Calculated properties

When a neutral lanthanum antisite on the palladium site (La_{Pd}) (site 3 of 3) in Ca₃La₃Pd₄ (C2, #5) (30-atom simulation cell, with respect to the elemental phases) is calculated with MACE-MPA-0 (machine-learned potential), the defect formation energy is 2.94 eV.

We ran DFT-LDA on a neutral indium antisite on the gallium site (In_{Ga}) (site 1 of 3) in InGa₃Al₃As₇ (R3m, #160) (42-atom simulation cell, with respect to the elemental phases) (remark: doubtful: it includes the strain energy of another functional's geometry) and found that its defect formation energy is 0.18 eV.

When a neutral silver antisite on the tin site (Ag_{Sn}) (5-fold site) in Ba₂Ag₄Sn₃Bi (P4̄m2, #115) (30-atom simulation cell, with respect to the elemental phases) is calculated with DFT-LDA (remark: doubtful: it includes the strain energy of another functional's geometry), the defect formation energy is 1.25 eV.

We ran DFT (PBEsol) on substitutional copper on the tin site (Cu_{Sn}) (4-fold site) in Mg₃CdSn₂O₆ (Pm, #6) (site fraction 1/4) and found that its total magnetization of the cell is 1 μ_B and its max. atomic spin moment ms is 0.516 μ_B.

We ran r2SCAN+rVV10 on a neutral molybdenum vacancy (V_{Mo}) (8-fold site) in WMoSTe₃ (Pm, #6) (24-atom simulation cell) and found that its average outward displacement of the defect's nearest neighbors is 0.046 Å and its largest displacement of a host atom is 0.535 Å.

When AuAl₈ (I4/mmm, #139) is calculated with DFT (r2SCAN), the atomic volume is 15.9 Å^3/atom.

When the (001) facet of ZrTiSi (I4/mmm, #139) (22.0 Å thin film) is calculated with r2SCAN+SOC, the work function is 3.25 eV.

We ran PET-OMat-S (machine-learned potential) on a neutral nitrogen vacancy (Vac_{N}) (next to 3 Cr and 3 V) in CrV₂WN₄ (P6̄m2, #187) (32-atom simulation cell, with respect to the elemental phases) and found that its defect formation energy is 2.31 eV.

When the (010) facet of YO₂ (C2/m, #12) (5.6 Å thin film) is calculated with hybrid DFT (HSE06), the average nearest-neighbour interatomic distance is 1.927 Å, the slab thickness between the outermost nuclei is 3.681 Å and the separation of the closest pair of atoms is 1.437 Å.

When La₂Au₄GaGe₃ (P4̄m2, #115) is calculated with BEEF-vdW, the electronic density of states near the Fermi level (within about 0.4 eV) is 0.393 states/eV per atom.

We ran DFT (r2SCAN) on a neutral lead vacancy (V_{Pb}) (site 1 of 2) in NaAlPb₂O₆ (R3, #146) (40-atom simulation cell) and found that its average outward displacement of the defect's nearest neighbors is 0.197 Å and its largest displacement of a host atom is 0.321 Å.

When the (0001) surface of Cu2Sn3 (R-3c) (5.2 Å film) is calculated with HISS, the electronic density of states near the Fermi level (within about 0.2 eV) is 0.322 states/eV per atom.

When substitutional silicon on the arsenic site (Si_{As}) (site 1 of 3) in GaAl₆As₇ (R3, #146) (site fraction 1/28) is calculated with hybrid DFT (HSE06), the calculated maximum bandgap in the neighbourhood of the Fermi energy is 1.859 eV and the calculated ε(lowest unoccupied) − ε(highest occupied) is 0.000 eV.

When substitutional vanadium on the molybdenum site (site 2 of 2) in TiMo₂S₆ (Cm, #8) (site fraction 1/6) is calculated with HSE06+D3(BJ), the energy of substitution is -0.15 eV.

We ran PET-OMat-S (machine-learned potential) on Mg₂NiGa₃ (Cmcm, #63) (remark: without LO-TO splitting) and found that its maximum zone-center phonon frequency (no LO-TO splitting) is 265 1/cm.

We ran r2SCAN+SOC on a neutral titanium vacancy (V_{Ti}) (next to 3 As, 3 Ga and 2 Ti) in Ti₁₀Ga₃As₃ (P6̄2m, #189) (48-atom simulation cell) and found that its electronic density of states near the Fermi level (within about 0.4 eV) is 0.712 states/eV per atom.